A (010)-cut slab of CdHg₂Te₃ (approx. thickness: 14 Å, orientation: {110} (parent cubic basis), substitution: Se for outermost Te) was studied in DFT-HSE06, where its calculated smallest valence-to-conduction band gap at the same k-point equals 1.036 eV.